Computed values

Within r²SCAN ΔSCF on r²SCAN+rVV10 geometries, a surface O atom (bonded to H and 2 Al, and to In of the adsorbate; donating 2 H bonds to O; level with the adsorbate-free surface's top heavy atom; one of 2 alike) beside intact adsorbed InCl3 on (0001)-oriented α-Al2O3 with its surface hydroxylated to 15.3 bridging OH per nm² (coverage 0.73 per nm²) (remark: its lab check passed, but had no case like this) is found to have a binding energy E_b of the oxygen 1s level with respect to the vacuum level of the surface without adsorbates (calibrated to one measured line) of 535.97 eV, an O 1s relative binding energy (substrate line set to zero) of 1.73 eV, an initial-state component of the O 1s binding energy shift with respect to the substrate line of 1.31 eV and an O 1s core-level shift from the substrate line (final-state part only) of 0.42 eV.
Ga on the As site (Ga_As) in GaAs (charge +1, spin 3/2, about Td symmetry) was studied in DD-PBE0 on HSE06 geometries (remark: the ground state is unsure), where its summed spin population Σρ(As) equals 1.20 electrons and its summed spin population Σρ(Ga) equals 1.80 electrons.
Within r2SCAN, an O atom (bonded to 3 In and 1 Ga; 3.29 Å from the defect) at an O vacancy (charge 0; the missing O was bonded to 1 In, 1 Ga and 2 Zn; nearest metals Ga at 1.7 Å, Zn at 1.8 Å, Zn at 2.3 Å, In at 2.4 Å and Zn at 3.2 Å) in InGaZnO4 in the amorphous state (remark: such values missed their lab check; a learned potential made the glass; the sign means little, as η is near 1) is found to have a nuclear quadrupole coupling constant C_Q of ¹⁷O of -2.55 MHz and a quadrupolar asymmetry parameter η_Q of 0.92.
Within r²SCAN+rVV10, a zero-bias MIM junction of FE Hf0.5Zr0.5O2(001) (Pca2_1) with Mo(110) on both sides (8 cation planes thick, ordered alloy, bcc Mo strained to fit the film, abrupt single-domain model, polarization counted from cubic fluorite, with 1/2 N added for each outermost cation at its top interface, polarized away from the top interface) (remark: not checked against measurements) is found to have an out-of-plane polarization ratio P_mid-film/P_bulk of 101 %.
Si-N bond scission by aqueous H2SO4 in SiF3-N(SiH3)2 (a model cluster for Si3N4) (3 further explicit waters, etchant at 1 mol/L, its parts already together, associative path) was studied in ωB97M-V/SMD//B3LYP-D4 (remark: this method missed its lab check; no saddle was found, so a constrained structure stands in for it), where its ΔG of TS1 for Si-O bond formation at 25 °C with respect to the separate reactants equals 48.8 kJ/mol.
The reaction O(surface) + 2 HCl(g) → 2 Cl(surface) + H2O(g) on (0001)-oriented α-quartz SiO2 with 2 Cl in place of each of 2.8 O atoms per nm² of its originally bare, siloxane-bridged surface (1.44 nm² cell) was studied in RPA@PBEsol//r²SCAN+rVV10 (remark: not checked against measurements; a rebuilt layer, which a real surface needn't reach), where its mean ΔE_rxn from zero up to this coverage equals 0.36 eV.
dissociative electron ionisation of an isolated SiClBrI molecule giving neutral SiClBr, I⁺ and 2 outgoing electrons was studied in ωB97M-V//ωB97X-D3(BJ) (remark: not checked against measurements), where its thermodynamic energy threshold E_thr at 0 K equals 11.53 eV.
SiH2Br2* dissociation to SiHBr2* + H* over the hexagonal MoSi2(10-11) surface with Si termination was studied in RPBE//rev-vdW-DF2 (remark: the saddle is mainly another motion than the bond's breaking; further bonds break past the saddle; the reactant is unbound in this method, so this means little), where its forward barrier E_a,fwd, referenced to the adsorbed reactant equals 0.35 eV.